Computed values

With r2SCAN+rVV10, we obtain for cubic CsLiMoO4 a mean atomic volume of 20.9 A^3/atom. Calculations on cubic KYOsH6 (F-43m) with the Bethe-Salpeter equation (on r2SCAN's bands) yield a Bethe-Salpeter binding energy E_b of the first singlet exciton of 0.739 eV, an energy separation from S_1 to the first bright excitonic state of 256 meV, a total oscillator strength of the lowest bright exciton of 0.91 per nm³ and an energy of the lowest singlet exciton relative to the lowest triplet of 149.7 meV. Calculations on tetragonal NbGa2Al (I-4m2) with DFT (PBEsol) yield a formation energy from the elements of -0.41 eV/atom. Calculations on trigonal CsBaAuHg3 (P3m1) with DFT (PBEsol) yield a mean atomic volume of 33.2 A^3/atom. Calculations on orthorhombic NaCdO(OH) (Cmcm) with r2SCAN+rVV10 yield a formation energy from the elements of -1.35 eV/atom. Calculations on tetragonal Ta2WRu (P4/mmm) with DFT (r2SCAN) yield a formation energy from the elements of -0.33 eV/atom. Calculations on triclinic CsSi4(SeH)3Se7 (P1) with r2SCAN+rVV10 yield a theoretical E_gap of 2.94 eV. Calculations on tetragonal UO2Br2 (I4/mmm) (temperature: 600, doping: 20) with a constant relaxation time in r2SCAN with spin-orbit coupling yield a Seebeck coefficient at 600 K and an electron concentration of 10²⁰ cm⁻³ in the constant relaxation time approximation of -353 μV K⁻¹ and a Seebeck coefficient at 600 K and a hole concentration of 10²⁰ cm⁻³ in the constant relaxation time approximation of 216 μV K⁻¹.